Computed values

1. B2MgMn2 in I4/mmm, #139: DFT-PBEsol K_0 211 GPa
2. IrMo3V4 in P4/mmm, #123: OFR2 volume per atom 14.0 Å³ per atom